- Pd₃NiLa₂Ge₄ (P4̄m2): r²SCAN field gradient Vzz (La) 3.48 ×10²¹ V/m², field gradient's asymmetry (La) 0.03, quadrupole coupling size (La) 17.3 MHz, highest NQR line (La) 3.71 MHz, field gradient Vzz (Ni) -0.08 ×10²¹ V/m², field gradient's asymmetry (Ni) 0.00
- delta-In₃Cu₇: r²SCAN electrons per atom (filled shells, Cu 3d) 9.8, band centre from the Fermi level (filled shells, Cu 3d) -3.22 eV, electrons per atom (filled shells, In 5s) 1.3, band centre from the Fermi level (filled shells, In 5s) -6.16 eV, electrons per atom (filled shells, In 5p) 2.6, band centre from the Fermi level (filled shells, In 5p) -3.71 eV
- TaMnMgO₆ (P4₂nm): r²SCAN+U quadrupole coupling size (Mn) 11.2 MHz, highest NQR line (Mn) 3.07 MHz, field gradient Vzz (Ta) 14.9 ×10²¹ V/m², field gradient's asymmetry (Ta) 0.05, quadrupole coupling size (Ta) 1139 MHz, highest NQR line (Ta) 244 MHz
- SnRuMg (Imma): r²SCAN quadrupole coupling size (Ru) 116 MHz, highest NQR line (Ru) 34.4 MHz, field gradient Vzz (Sn) 34.6 ×10²¹ V/m², field gradient's asymmetry (Sn) 0.23
- Np₂KRb₃Te₆ (C2/m): r²SCAN+rVV10 distance to the next valence band of its spin 0.03 eV
- Zn₂Rh₅GeB₂ (P4/mbm): r²SCAN unscreened plasma energy of free electrons 2.88 eV, least unscreened plasma energy over polarisations 2.47 eV, lowest plasmon 21.60 eV, sunlight absorbed by an opaque piece 47 %, daylight through a 10 nm film 25 %, width of hyperbolic range 0.00 eV
- C6H16Cu2F4N2O6P2 (P21/c): r²SCAN+rVV10 gap slope with pressure -20.2 meV/GPa, computed gap slope with log volume 0.60 eV, computed least direct gap slope with log volume 0.29 eV, log moment slope with log volume 0.03, hydrostatic bulk modulus 29.9 GPa
- TiZr₅ (Amm2): r²SCAN unscreened plasma energy of free electrons 3.48 eV, least unscreened plasma energy over polarisations 2.92 eV, lowest plasmon 9.49 eV, plasmonic quality −ε1/ε2 at 633 nm 0.15, sunlight absorbed by an opaque piece 37 %, daylight through a 10 nm film 16 %
- SnZrAg₂ (P4/mmm): r²SCAN electrons per atom (filled shells, Sn 5p) 3.0, band centre from the Fermi level (filled shells, Sn 5p) -2.88 eV
- YCaTe₂ (R3̄m): r²SCAN+rVV10 colour CIELAB (L*) 43, colour CIELAB (a*) 2, colour CIELAB (b*) -15, colour CIELAB (C*) 15
- Al₄Ir₂La₃ (C2/m): r²SCAN mean Bader charge (La) 1.27 e, mean Bader charge (Ir) -2.98 e, mean Bader charge (Al) 0.53 e
- AlMn₅Sc₂B₂ (P4/mbm): r²SCAN nearest neighbours (Mn–B) 2.17 Å, nearest neighbours (Mn–Al) 2.64 Å, nearest neighbours (Sc–B) 2.65 Å
- Zn₃Ag₄MgSr₂ (P4̄m2): r²SCAN volume 22.4 Å³ per atom
- SrTi₄P₆O₂₄ (R3̄): HSE06 computed least direct gap 4.69 eV, computed band gap with spin-orbit coupling 4.68 eV
- Cr₂ScK₃S₆ (C2/m): r²SCAN magnetic moment 0.50 μB per atom
- ordered ZnBr₁.₅Cl₀.₅ (Pmm2): r²SCAN+rVV10 hole density of states mass 5.3 m_e, effective density of valence states at 300 K 3e+20 per cm³, distance to the next valence band 0.03 eV